First-principles data

Formula, Case, Theory, Remark, Result
a-Al2O3 with OH coverage of 7.2 nm⁻², "O atom (bonded to Mo) of intact adsorbed MoOCl4, coverage 0.90 per nm²", r2SCAN+rVV10, "one small patch, and a learned potential made the glass; the surface is metastable, as it has a lower form", bond length O-Mo 1.66 Å; height above the adsorbate-free surface's top heavy atom 2.6 Å
"Si(110), with one H on each top Si atom", "O atom (in Cl2HMoO2; bonded to Mo, and to Si of the surface) of reacted MoO2Cl2 (turned into Cl2HMoO2 (with H from the slab, on Si)), coverage 0.80 per nm²", r2SCAN+rVV10, other products may be lower, bond length O-Mo 1.86 Å; bond length O-Si (to the surface) 1.67 Å; height above the adsorbate-free surface's top heavy atom 1.3 Å
(001)-oriented monoclinic HfO2 after surface hydroxylation (7.6 × 10¹⁴ OH/cm² in bridging sites), "O atom (in ClMoO2; bonded to Mo, and to Hf of the surface) of the adsorbed product of the step O-H* + MoO2Cl2 → O-MoO2Cl* + HCl, coverage 0.95 per nm²", r2SCAN+rVV10, the product may have lower forms, bond length O-Mo 1.75 Å; bond length O-Hf (to the surface) 2.28 Å; height above the adsorbate-free surface's top heavy atom 0.9 Å